compound & system & functional & remark & NQCC C_Q for ¹⁷O [MHz] & EFG tensor asymmetry \\
\hline
InGaZnO$_{4}$ (amorphous, low density, 5.53 g/cm³) & O atom (bonded to 1 In, 1 Ga and 1 Zn at 1.79 to 2.16 Å), non-defective cell, melt-quench realization 6 & r2SCAN meta-GGA & such values missed their lab check; a learned potential made the glass & -5.36 & 0.80 \\